crystal; case; method; remark; surface energy [J/m2]
C-type Lu2Si2O7; (110)-oriented surface, 16.0 Å thick layer; BLYP; doubtful: it includes the strain energy of another functional's geometry; 0.95